Computed values

With a collision-limit estimate on CCSD(T)//PBE0-D3(BJ), we obtain for the gas-phase reaction AlMe2(NEtMe) → AlMe(NEtMe) + Me (remark: not checked against measurements) a log10 of an upper bound on the high-pressure rate constant in s⁻¹ at 200 °C of -20.2, a log10 of an upper bound on the high-pressure rate constant in s⁻¹ at 300 °C of -13.5 and a log10 of an upper bound on the high-pressure rate constant in s⁻¹ at 400 °C of -8.8. Calculations on the gas-phase reaction CF → C + F with a collision-limit estimate on PBE0-D3(BJ) (remark: not checked against measurements) yield a log10 of an upper bound on the high-pressure rate constant in s⁻¹ at 200 °C of -45.9, a log10 of an upper bound on the high-pressure rate constant in s⁻¹ at 300 °C of -35.2 and a log10 of an upper bound on the high-pressure rate constant in s⁻¹ at 400 °C of -27.6. Calculations on the gas-phase reaction Ge(NH2)2 → Ge(NH2) + NH2 with a collision-limit estimate on ωB97M(2)//PBE0-D3(BJ) (remark: not checked against measurements) yield a log10 of an upper bound on the high-pressure rate constant in s⁻¹ at 200 °C of -21.8, a log10 of an upper bound on the high-pressure rate constant in s⁻¹ at 300 °C of -15.0 and a log10 of an upper bound on the high-pressure rate constant in s⁻¹ at 400 °C of -10.2. With a collision-limit estimate on PBE0-D3(BJ), we obtain for the gas-phase reaction BiCl → Bi + Cl (remark: not checked against measurements; spin-orbit coupling is treated only roughly) a log10 of an upper bound on the high-pressure rate constant in s⁻¹ at 200 °C of -18.3, a log10 of an upper bound on the high-pressure rate constant in s⁻¹ at 300 °C of -12.5 and a log10 of an upper bound on the high-pressure rate constant in s⁻¹ at 400 °C of -8.4. Calculations on the gas-phase reaction Zn(CF3)Cl → Zn(CF3) + Cl with a collision-limit estimate on CCSD(T)//PBE0-D3(BJ) (remark: not checked against measurements) yield a log10 of an upper bound on the high-pressure rate constant in s⁻¹ at 200 °C of -31.8, a log10 of an upper bound on the high-pressure rate constant in s⁻¹ at 300 °C of -23.2 and a log10 of an upper bound on the high-pressure rate constant in s⁻¹ at 400 °C of -17.2. With a collision-limit estimate on r2SCAN-D4//PBE0-D3(BJ), we obtain for the gas-phase reaction TaCl4(NEtMe) → TaCl3(NEtMe) + Cl (remark: not checked against measurements) a log10 of an upper bound on the high-pressure rate constant in s⁻¹ at 200 °C of -24.5, a log10 of an upper bound on the high-pressure rate constant in s⁻¹ at 300 °C of -17.4 and a log10 of an upper bound on the high-pressure rate constant in s⁻¹ at 400 °C of -12.3. With a collision-limit estimate on ωB97M(2)//PBE0-D3(BJ), we obtain for the gas-phase reaction ZnH(OiPr) → ZnH + OiPr (remark: not checked against measurements) a log10 of an upper bound on the high-pressure rate constant in s⁻¹ at 200 °C of -24.0, a log10 of an upper bound on the high-pressure rate constant in s⁻¹ at 300 °C of -16.7 and a log10 of an upper bound on the high-pressure rate constant in s⁻¹ at 400 °C of -11.5. With a collision-limit estimate on ωB97M(2)//PBE0-D3(BJ), we obtain for the gas-phase reaction GeMe3(acac) → GeMe2(acac) + Me (acac: acetylacetonato) (remark: not checked against measurements) a log10 of an upper bound on the high-pressure rate constant in s⁻¹ at 200 °C of -9.9, a log10 of an upper bound on the high-pressure rate constant in s⁻¹ at 300 °C of -5.1 and a log10 of an upper bound on the high-pressure rate constant in s⁻¹ at 400 °C of -1.7.